DFT results

formula, space group, system, functional, remark, result
In2GaN2As(010) slab, Imm2, film 3.7 angstroms in thickness, PBEsol, -, mean distance to the nearest neighbour 2.069 Å; distance between the film's outermost nuclei 6.439 Å; shortest distance between two atoms 1.933 Å
Cu4Al(10-11) slab, R-3m, film 9.2 angstroms in thickness, PBE, -, mean distance to the nearest neighbour 2.498 Å; distance between the film's outermost nuclei 7.995 Å; shortest distance between two atoms 2.484 Å
Ag2CuSn, Pmn21, "(100) surface, 6.9 Å film", PBEsol, -, mean distance to the nearest neighbour 2.785 Å; distance between the film's outermost nuclei 4.955 Å; shortest distance between two atoms 2.727 Å
Ga3Al2PSb4(100) slab, Imm2, film 4.2 angstroms in thickness, PBEsol, -, mean distance to the nearest neighbour 2.528 Å; distance between the film's outermost nuclei 3.398 Å; shortest distance between two atoms 2.292 Å
alpha-GeTe(11-20) slab, -, film 4.2 angstroms in thickness, PBE, -, mean distance to the nearest neighbour 2.801 Å; distance between the film's outermost nuclei 2.203 Å; shortest distance between two atoms 2.801 Å
ordered Sc0.75Al0.25N(11-20) slab, R-3m, film 7.7 angstroms in thickness, r2SCAN, -, mean distance to the nearest neighbour 2.071 Å; distance between the film's outermost nuclei 6.220 Å; shortest distance between two atoms 1.936 Å
Sc5InN6(100) slab, C2/m, film 4.8 angstroms in thickness, PBE, doubtful, mean distance to the nearest neighbour 2.215 Å; shortest distance between two atoms 2.170 Å
CsPbBr3(010) slab, Pnma, film 4.5 angstroms in thickness, LDA, -, mean distance to the nearest neighbour 2.979 Å; distance between the film's outermost nuclei 4.422 Å; shortest distance between two atoms 2.684 Å